Computed values

* cubic GaSb(110)/tetragonal Nd2O2Te(103) interface: r2SCAN+rVV10 with HSE06 band edges (remark: 4f levels left out) barrier height for holes going from GaSb to Nd2O2Te 1.19 eV, barrier height for electrons going from Nd2O2Te to GaSb -0.367 eV
* I23 Bi12GeO20(100) on Pca21 HfO2(100), fit 2: r2SCAN+rVV10 with HSE06 band edges barrier height for holes going from Bi12GeO20 to HfO2 1.20 eV, barrier height for electrons going from HfO2 to Bi12GeO20 -1.47 eV